{"formula": "tetragonal ThSiSe", "sg": "I4/mmm", "case": "strained +4.5% in shear between [110] and [001]", "xc": "DFT (r2SCAN)", "lowest optical phonon at the zone centre (negative if imaginary) [cm⁻¹]": -200.8}
{"formula": "tetragonal MgIn2S4 (magnesium indium sulfide)", "sg": "P-42m", "xc": "PBEsol+D3(BJ)", "lowest optical phonon at the zone centre (negative if imaginary) [cm⁻¹]": 64.26}
{"formula": "MgTiF6", "sg": "Fm-3m", "xc": "PET-MAD-S 1.6+D3(BJ) (machine-learned potential)", "lowest optical phonon at the zone centre (negative if imaginary) [cm⁻¹]": -36.50}
{"formula": "tetragonal LiZnPO4", "sg": "I-4", "xc": "MACE-MPA-0 (machine-learned potential)", "lowest optical phonon at the zone centre (negative if imaginary) [cm⁻¹]": 166.4}
{"formula": "orthorhombic Na4InI5 (sodium indium iodide)", "sg": "Immm", "xc": "DFT (r2SCAN)", "lowest optical phonon at the zone centre (negative if imaginary) [cm⁻¹]": 27.04}
{"formula": "RuCuZn", "sg": "P4/nmm", "case": "on the lattice of RuCuAl", "xc": "hybrid DFT (HSE06)", "lowest optical phonon at the zone centre (negative if imaginary) [cm⁻¹]": 116.6}
{"formula": "rhombohedral Y6BiO12 (yttrium bismuth oxide)", "sg": "R-3", "case": "biaxially strained by -4.5% in the (11-20) plane, cell otherwise fixed", "xc": "DFT (r2SCAN)", "lowest optical phonon at the zone centre (negative if imaginary) [cm⁻¹]": 134.1}
{"formula": "YInSc2Ga2N6", "sg": "Cm", "case": "on the lattice of YInSc2Al2N6", "xc": "DFT (r2SCAN)", "lowest optical phonon at the zone centre (negative if imaginary) [cm⁻¹]": 99.50, "mean electronic relative permittivity": 8.245, "long-wavelength refractive index (mean over directions)": 2.872}
{"formula": "orthorhombic AsNO", "sg": "I2_12_12_1", "xc": "DFT (r2SCAN)", "lowest optical phonon at the zone centre (negative if imaginary) [cm⁻¹]": 187.8, "mean lattice thermal conductivity at 300 K [W/(m K)]": 27.93, "mean lattice thermal conductivity at 300 K with a single isotope of each element [W/(m K)]": 27.95}
{"formula": "cubic In3AlSb4 (indium aluminum antimonide)", "sg": "P-43m", "xc": "DFT (r2SCAN)", "lowest optical phonon at the zone centre (negative if imaginary) [cm⁻¹]": 41.41, "mean lattice thermal conductivity at 300 K [W/(m K)]": 13.55, "mean lattice thermal conductivity at 300 K with a single isotope of each element [W/(m K)]": 13.63}
{"formula": "zinc-blende AlAs", "sg": "F-43m", "case": "+3% [110] uniaxial strain", "xc": "DFT (r2SCAN)", "lowest optical phonon at the zone centre (negative if imaginary) [cm⁻¹]": 346.0, "mean electronic relative permittivity": 8.308, "long-wavelength refractive index (mean over directions)": 2.882, "experiment": "unstrained AlAs (F-43m): refractive index 3.18 (near the band-gap wavelength); unstrained AlAs (sphalerite, F-43m): electronic permittivity 8.16 (extrapolated to high frequency)"}
{"formula": "cubic Pd-In-Sn compound PdInSn", "sg": "F-43m", "xc": "DFT-LDA", "lowest optical phonon at the zone centre (negative if imaginary) [cm⁻¹]": 132.7}
{"formula": "tetragonal Sr-Pd-Al compound SrPdAl3", "sg": "I4mm", "case": "strained +2.25% in shear between [001] and [110]", "xc": "DFT (PBEsol)", "lowest optical phonon at the zone centre (negative if imaginary) [cm⁻¹]": 102.4}
{"formula": "α-Al4SiC4", "case": "+2% [1-100] uniaxial strain", "xc": "DFT (r2SCAN)", "lowest optical phonon at the zone centre (negative if imaginary) [cm⁻¹]": 84.75}
{"formula": "4H-GaSe", "case": "-1% [1-100] uniaxial strain", "xc": "PET-OMat-S+D3(BJ) (machine-learned potential)", "lowest optical phonon at the zone centre (negative if imaginary) [cm⁻¹]": 12.35}
{"formula": "rhombohedral BeCd3S2Se2", "sg": "R3m", "case": "-0.5% equibiaxial strain in (10-10)", "xc": "DFT (PBEsol)", "lowest optical phonon at the zone centre (negative if imaginary) [cm⁻¹]": 27.77}
{"formula": "triclinic CF5NS2", "sg": "P-1", "case": "at 1 GPa", "xc": "HSE06+D3(BJ)", "lowest optical phonon at the zone centre (negative if imaginary) [cm⁻¹]": 36.97}
{"formula": "cubic Ir2Si (iridium silicide)", "sg": "Fm-3m", "xc": "AM05", "lowest optical phonon at the zone centre (negative if imaginary) [cm⁻¹]": 162.2}
{"formula": "Ti2SiGeO8", "sg": "I-4m2", "case": "on the lattice of Hf2SiGeO8", "xc": "SevenNet-0 (machine-learned potential)", "lowest optical phonon at the zone centre (negative if imaginary) [cm⁻¹]": -135.8}
{"formula": "Na3Ca3P2Sb", "sg": "P-62m", "case": "on the lattice of Na3Sr3P2Sb", "xc": "DFT (r2SCAN)", "lowest optical phonon at the zone centre (negative if imaginary) [cm⁻¹]": -25.35}
{"formula": "Rb2GeClBr3", "sg": "Immm", "xc": "BEEF-vdW", "lowest optical phonon at the zone centre (negative if imaginary) [cm⁻¹]": -132.5}
{"formula": "trigonal Cd3Zn3SeTe5", "sg": "P3m1", "case": "+2% [0001] uniaxial strain", "xc": "Stillinger-Weber (force field)", "lowest optical phonon at the zone centre (negative if imaginary) [cm⁻¹]": 27.89}
{"formula": "trigonal ZrSnSSe3", "sg": "P3m1", "case": "at 1.5 GPa", "xc": "rVV10", "lowest optical phonon at the zone centre (negative if imaginary) [cm⁻¹]": 28.07}
{"formula": "rhombohedral La-Mg-Ga compound La4Mg3Ga", "sg": "R-3m", "case": "at 2 GPa", "xc": "DFT (r2SCAN)", "lowest optical phonon at the zone centre (negative if imaginary) [cm⁻¹]": 65.59}
{"formula": "orthorhombic Cd4SnTe5 (cadmium tin telluride)", "sg": "Immm", "xc": "DFT (PBEsol)", "lowest optical phonon at the zone centre (negative if imaginary) [cm⁻¹]": 37.65}
{"formula": "orthorhombic RuSi (ruthenium silicide)", "sg": "Pnma", "case": "at the lattice parameters of PtSi", "xc": "hybrid DFT (HSE06)", "lowest optical phonon at the zone centre (negative if imaginary) [cm⁻¹]": 98.09}
{"formula": "cubic Rh-Ir compound Rh3Ir", "sg": "Pm-3m", "case": "-3% [001] uniaxial strain", "xc": "DFT (r2SCAN)", "lowest optical phonon at the zone centre (negative if imaginary) [cm⁻¹]": 147.7}
{"formula": "hexagonal MoP (molybdenum phosphide)", "sg": "P6_3/mmc", "xc": "hybrid DFT (HSE06)", "lowest optical phonon at the zone centre (negative if imaginary) [cm⁻¹]": 122.2}
{"formula": "hexagonal GaP (gallium phosphide)", "sg": "P6_3/mmc", "case": "at 2 GPa", "xc": "PET-OMat-S (machine-learned potential)", "lowest optical phonon at the zone centre (negative if imaginary) [cm⁻¹]": 64.65}
{"formula": "monoclinic GeSeS", "sg": "P2/m", "xc": "DFT-LDA", "lowest optical phonon at the zone centre (negative if imaginary) [cm⁻¹]": 87.07}
{"formula": "trigonal NbTaSi2C4", "sg": "P3m1", "xc": "PET-OMAD-S (machine-learned potential)", "lowest optical phonon at the zone centre (negative if imaginary) [cm⁻¹]": 69.89}
{"formula": "tetragonal CdSiN2", "sg": "I-42d", "xc": "DFT (PBEsol)", "lowest optical phonon at the zone centre (negative if imaginary) [cm⁻¹]": 124.9, "mean lattice thermal conductivity at 300 K [W/(m K)]": 25.23, "lattice thermal conductivity across the c axis at 300 K [W/(m K)]": 25.98, "lattice thermal conductivity along the c axis at 300 K [W/(m K)]": 23.75, "mean lattice thermal conductivity at 300 K with a single isotope of each element [W/(m K)]": 26.88}